## alpha-quartz SiO2 (P3221), N on O's site, charge +1, spin 1, about C1 symmetry, nucleus: Si with 3 O at 1.58 to 1.59 Å and 1 N at 1.80 Å, 1.8 Å from the atom with the most spin
DFT-HSE06 results
remark: HSE06, which gave the structure, may spread the hole too far; the isotropic part lacks core polarization
²⁹Si isotropic hyperfine coupling constant: 22.7 MHz
axial component b of the ²⁹Si hyperfine tensor (A∥ = a + 2b): -0.70 MHz